First-principles data

In2ZrSe3 (P21/m), two-dimensional (2D) nanosheet, 1 layer by r2SCAN+rVV10 → nearest-neighbor distance averaged over all atoms 2.762 angstrom, distance between the outermost atomic planes 10.10 angstrom, unit-cell edge length a 3.859 angstrom, lattice parameter b 7.866 angstrom
Sn2Zr3Se8 (C2/m), (110) surface, 20.0 Å film by r2SCAN-L → EA 4.38 eV
WV3Se8 (Cm), sheet, 1 layer by r2SCAN+rVV10 → density of states within about 0.2 eV of the Fermi energy 0.237 states/eV per atom, spin polarisation near the Fermi level 1.43 %, largest atomic spin magnetic moment 1.202 Bohr magnetons
HgZn2S2Se (R3m) by Stillinger-Weber (force field) → lowest zone-centre optic mode frequency (negative when imaginary) 58.99 1/cm
Zr2Sn (Pnma), (001) surface, 9.1 Å film by r2SCAN+SOC → density of states within about 0.2 eV of the Fermi energy 1.006 states/eV per atom
Hf3ZrS2Se6 (Pm), sheet, 2 layers by r2SCAN+D3(BJ) (remark: doubtful) → CBM effective mass 0.42 m0
RbTlAu2I4 (I222), (0 0 1) slab, 13.0 Å film by HISS+SOC → computed band-gap energy 3.44 eV
Ca4H2F2BrCl3 (Fmm2) by r2SCAN+D3(BJ) → computed band-gap energy 4.82 eV
diyttrium carbide (Y2C), (001) thin film, about 8 Å thick by r²SCAN → workfunction 2.77 eV
KAgCO3 (Ibca) by r2SCAN+D3(BJ)-ATM → formation energy -1.46 eV/atom
BeCdSe2 (I-42d) by r²SCAN → harmonic mean of the directional hole effective masses 0.414 m0
Ca2Ga2O5 (Ima2), Se dopant on an O site (6-fold site), 1 in 20 by HSE → computed widest band gap in the vicinity of the Fermi level 3.319 eV, computed energy gap between occupied and unoccupied states 3.319 eV
KCdBiCl6 (P312), neutral F in an interstitial position, 27-atom cell by mBEEF → net spin magnetic moment per cell 1 Bohr magnetons, largest atomic spin magnetic moment 0.400 Bohr magnetons
bixbyite In2O3 (Ia-3), Gd substituting for In (site 2 of 2), 1 in 16 by PBEsol+SOC → net spin magnetic moment per cell 6.954 Bohr magnetons, largest atomic spin magnetic moment 6.731 Bohr magnetons, largest magnitude of the atomic orbital moment μ_L 0.017 Bohr magnetons
ordered LiTe0.5S1.5 (P21/c), (0 0 1) slab, 3.8 Å film by GGA-PBEsol → surface energy 0.24 J m⁻²
Ti4As3 (I-43d) by LDA → density of states within about 0.4 eV of the Fermi energy 0.835 states/eV per atom
CuSn2 (Fm-3m), (1 1 1) slab, 18.5 Å film by LDA (remark: doubtful: it includes the strain energy of another functional's geometry) → surface energy 0.66 J m⁻²
ordered Mg0.5Zn1.5Rh (P21/m), (0 1 0) slab, 4.0 Å film by r²SCAN → nearest-neighbor distance averaged over all atoms 2.500 angstrom, slab thickness between the outermost nuclei 3.099 angstrom, closest atom–atom distance 2.456 angstrom
Sc6P3As2Sb (P-1) by r2SCAN+SOC → density of states within about 0.4 eV of the Fermi energy 0.141 states/eV per atom
NiSn6Bi (C2/m) by GGA-PBEsol → compression modulus 51 GPa
TaMo3 (C2/m), (1 0 0) slab, 6.3 Å film by EAM (force field) (remark: doubtful) → surface energy 2.52 J m⁻²
Na3TeH (P63/mmc), P dopant on a Te site, 1 in 6 by GGA-PBEsol → ΔE_sub 2.94 eV
Ca6AuAg (I4/mmm), (1 0 0) slab, 7.8 Å film by r²SCAN → nearest-neighbor distance averaged over all atoms 3.248 angstrom, slab thickness between the outermost nuclei 5.448 angstrom, closest atom–atom distance 2.956 angstrom
IrCoNi4Al6 (Fmm2), Ga dopant on an Al site (next to 6 Al, 2 Co, 2 Ir and 4 Ni), 1 in 12 by r²SCAN → density of states within about 0.4 eV of the Fermi energy 0.473 states/eV per atom
ordered Mg0.25Hg0.75Te (R3m), (11-20) slab, 11.5 Å film by r²SCAN → computed band-gap energy 0.99 eV
NaPbIrH6 (F-43m) by optB88-vdW (remark: doubtful) → harmonic mean of the directional hole effective masses 2.181 m0
YPtAg (Cmcm) by GGA-PBEsol → density of states within about 0.2 eV of the Fermi energy 0.433 states/eV per atom, G_VRH 38.34 GPa, modulus of elasticity (Hill average) 103.8 GPa, VRH Poisson's ratio 0.354, longitudinal sound speed in the polycrystalline material 3.929 km s⁻¹, polycrystalline transverse sound velocity 1.870 km s⁻¹
Sn4Zn4Te3Se5 (Cmm2) by rev-vdW-DF2 → ρ_calc 5.538 g/cc, nearest-neighbor distance averaged over all atoms 2.716 angstrom, unit-cell edge length a 8.611 angstrom, lattice parameter b 8.761 angstrom, unit-cell parameter c 12.04 angstrom, Se–neighbour distance averaged over the 4 closest atoms 2.727 angstrom
In4TeSe2S (Pm), neutral O in an interstitial position, 32-atom cell, from the pure elements by r2SCAN+D3(BJ)-ATM → formation energy -1.75 eV
barium indium tantalate (Ba2InTaO6) (Fm-3m), Ca dopant on a Ba site, 12.5% Ca by LMBJ → computed widest band gap in the vicinity of the Fermi level 5.534 eV, computed energy gap between occupied and unoccupied states 5.534 eV
Hf2TiTe6 (R-3), sheet, 1 layer by r2SCAN+D3(BJ) → energy of cleavage 0.37 J m⁻²
clinopyroxene magnesium metagermanate, Sn dopant on a Ge site, 1 in 8 by HSE → unit-cell edge length a 9.680 angstrom, lattice parameter b 8.990 angstrom, unit-cell parameter c 5.203 angstrom, average of the 4 shortest interatomic distances from the doping site 1.940 angstrom, relative change in volume per atom 1.751 %